First-principles data

Calculations on CH3CH2I* → C2H5* + I* on Rh(111) already carrying 9.9 × 10¹⁴ F adatoms/cm² (slab area 1.01 × 10⁻¹⁴ cm² per cell) with rev-vdW-DF2 (remark: this method missed its lab check on clean surfaces' barriers; any barrier to entering the layer is left out) yield an energy of the transition state relative to the gas-phase reactant of -1.25 eV.
With transition-state theory on rev-vdW-DF2//r2SCAN+rVV10, we obtain for the reaction NH3(g) → NH2* + H* (dissociative adsorption; NH2 goes to the Ge atom and H to the Sn atom) at the two atoms of one dimer (bare Ge and bare Sn) on otherwise H-covered Ge(001)-2×1 (2.56 nm² cell) (remark: r2SCAN+rVV10 missed its lab check on barriers) a log10 of the rate of crossing the barrier in s⁻¹ (from the gas at 1 Torr, per free site, 300 °C) of -2.7, a log10 of the rate of crossing the barrier in s⁻¹ (from the gas at 1 Torr, per free site, 400 °C) of -1.9, a log10 of the rate of crossing the barrier in s⁻¹ (from the gas at 1 Torr, per free site, 500 °C) of -1.3, a log10 of the rate constant of crossing the barrier in s⁻¹ (from the adsorbed state, 300 °C) of -0.4, a log10 of the rate constant of crossing the barrier in s⁻¹ (from the adsorbed state, 400 °C) of 1.4 and a log10 of the rate constant of crossing the barrier in s⁻¹ (from the adsorbed state, 500 °C) of 2.8.